Computed values

Task: estimate the PBEsol result for the band of the rock of CH3 bonded to In (the higher in wavenumber of 2 such; 2 modes per cell) at the reacting site after the step Hf-O-H* + InMe3 → Hf-O-InMe2* + CH4 (earlier: HfCl4 binds at O-H and loses Cl as HCl, then H2O replaces the grafted group's Cl with OH, releasing HCl (three times)) on α-cristobalite SiO2(101) with a single-silanol density of 4.9 nm⁻² (1.6 nm² cell) (remark: such values missed their lab check in r2SCAN+rVV10; noisy force constants; the product may have lower forms).
Answer: ω_harm (intensity-weighted mean) 719 1/cm